With DFT (LDA), we obtain for CoV2Se4 [C2/m] (+2% uniaxial strain along [100], other dimensions held) a N(E) within ~0.2 eV of EF of 0.798 states/eV per atom, a strain energy per atom of 4.453 meV atom⁻¹ and a uniaxial tensile stress (negative in compression) of 4.218 GPa.